K3HCl2 (P-3m1), +0.75% uniaxial strain along [11-20]
functional: GGA-PBEsol
minimum optical phonon frequency ω_min at the Γ point (imaginary modes negative): 65.82 1/cm
ε∞ (isotropic average): 2.509
direction-averaged n(0): 1.584

Ti₃Ge (Pm3̄n)
functional: PET-OMAD-S (machine-learned potential)
G_VRH: 52.53 GPa
polycrystalline Young's modulus (Hill): 137.1 GPa
stiffness matrix element C11: 205.7 GPa
stiffness matrix element C12: 73.00 GPa
stiffness matrix element C44: 44.90 GPa
Hill-averaged Poisson ratio: 0.305

CsIrS₂ (P3̄m1)
functional: GGA-PBEsol
minimum optical phonon frequency ω_min at the Γ point (imaginary modes negative): 56.18 1/cm
ε∞ (isotropic average): 9.431
direction-averaged n(0): 3.071

Al2PSb (C2/m)
functional: HSE06 hybrid DFT
minimum optical phonon frequency ω_min at the Γ point (imaginary modes negative): 107.9 1/cm

MoNi3 (Pmmm)
functional: GGA-PBEsol
density of electronic states g(E) within roughly 0.2 eV on either side of the Fermi level: 1.040 states/eV per atom
average Fermi velocity: 2.929 10⁵ m/s
G_VRH: 99.63 GPa
polycrystalline Young's modulus (Hill): 263.8 GPa
direction-averaged ωp: 5.297 eV
ρ0λ averaged over transport directions: 7.213 10⁻¹⁶ Ω m²

Li₂PbI₄ (C2/m)
functional: HSE06 hybrid DFT
calculated smallest valence-to-conduction band gap at the same k-point: 3.656 eV

PbHg₃ZnS₅ (R3m), constrained to the CdHg₃ZnS₅ lattice
functional: r2SCAN meta-GGA
remark: without LO-TO splitting
highest optical phonon frequency at Γ: 351 1/cm

PbAg₂SiSTe₃ (Cm)
functional: r2SCAN+rVV10
ΔHf: -0.2 eV/atom

strontium diphosphate (C2/m)
functional: MACE-MPA-0 (machine-learned potential)
remark: without LO-TO splitting
highest optical phonon frequency at Γ: 1038 1/cm

Cu₂ZrAs₂ (P3̄m1)
functional: HSE06 hybrid DFT
calculated band gap: 0.0 eV

LiVPtZn (F-43m)
functional: revM11
calculated smallest valence-to-conduction band gap at the same k-point: 4.905 eV

ZrIrCuIn (F4̄3m)
functional: MACE-MPA-0 (machine-learned potential)
G_VRH: 36.54 GPa
polycrystalline Young's modulus (Hill): 101.0 GPa
stiffness matrix element C11: 159.7 GPa
stiffness matrix element C12: 133.9 GPa
stiffness matrix element C44: 70.99 GPa
Hill-averaged Poisson ratio: 0.382

Mg₄Sc₄ZnCu (Cmmm)
functional: PET-MAD-S 1.6 (machine-learned potential)
aggregate shear-wave velocity VS: 3.010 km/s
Debye temperature (elastic): 361.1 K

K3NaZn2Se4 (Cm)
functional: r2SCAN+rVV10+SOC
ΔHf: -1.2 eV/atom

AgAuSn₈ (C222), ε_biax = +2% in the (100) plane
functional: HSE06 hybrid DFT
average in-plane stress (σxx + σyy)/2 (tensile > 0): 1.578 GPa

BaZn₂GeSi (I4mm)
functional: HSE06 hybrid DFT
calculated band gap: 0.0 eV